DFT results

ordered Mg0.5Cd0.5Te (110) [Pmn21], film thickness 11.9 Å / DFT (PBEsol) / surface energy: 0.28 J/m2
AuCaGaIn (010) [Cmc21], film thickness 15.8 Å / PET-OMat-S (machine-learned potential) / surface energy: 0.57 J/m2
PSc5Se4 (100) [I4/m], film thickness 4.3 Å / PET-OMAD-S (machine-learned potential) / surface energy: 1.00 J/m2
HfLaRh2 (110) [P4/mmm], film thickness 9.2 Å / DFT (r2SCAN) / surface energy: 1.13 J/m2
Ni4Sn2Sr (101) [I4/mcm], film thickness 8.2 Å / hybrid DFT (HSE06) (remark: doubtful: it includes the strain energy of another functional's geometry) / surface energy: 1.19 J/m2
ordered In0.2Ga0.8P (100) [I-4m2], film thickness 5.9 Å / hybrid DFT (HSE06) / surface energy: 0.86 J/m2
HfPdSi (001) [Pnma], film thickness 7.5 Å / DFT (PBEsol) / surface energy: 2.61 J/m2
N4NbZr3 (11-20) [R-3m], film thickness 8.0 Å / optB88-vdW (remark: doubtful: it includes the strain energy of another functional's geometry) / surface energy: 2.84 J/m2
V3CrMn [Cmcm], (001) surface, 6.1 Å film / r2SCAN-L (remark: doubtful: it includes the strain energy of another functional's geometry) / surface energy: 3.07 J/m2
Ti2PtSi2 [P4/mbm], (100) surface, 9.3 Å film / PET-MAD-S 1.6 (machine-learned potential) / surface energy: 2.10 J/m2
CuNb2Si2 (100) [Immm], film thickness 12.8 Å / PET-OMAD-S (machine-learned potential) / surface energy: 2.48 J/m2
Al2CNTa4 (11-20) [P-3m1], film thickness 4.5 Å / SevenNet-0 (machine-learned potential) / surface energy: 2.15 J/m2